Computed values

cubic diamond (carbon), Ge–vacancy pair, charge -1, spin 1/2, about C2h symmetry, nucleus: C with 4 C at 1.52 to 1.55 Å, 2.44 Å from the atom with the most spin, mean of 4 alike
functional: HSE06
A(¹³C) principal value (smallest in magnitude): 7.07 MHz
A(¹³C) principal value (second largest in magnitude): 7.19 MHz
largest-magnitude principal component of the carbon-13 HFC tensor: 13.0 MHz
core spin-polarisation contribution to the ¹³C Fermi contact term: -1.95 MHz

4H-SiC [P63mc], B on C's site next to S on C's site, 4H polytype, charge 0, spin 1/2, on the hexagonal site of C and the quasi-cubic site of C, about C1 symmetry, nucleus: C with 4 Si at 1.84 to 1.89 Å, 1.84 Å from the atom with the most spin
functional: HSE06
remark: probably depends on the cell's size
A(¹³C) principal value (smallest in magnitude): 37.4 MHz
A(¹³C) principal value (second largest in magnitude): 37.9 MHz
largest-magnitude principal component of the carbon-13 HFC tensor: 39.6 MHz
core spin-polarisation contribution to the ¹³C Fermi contact term: 1.17 MHz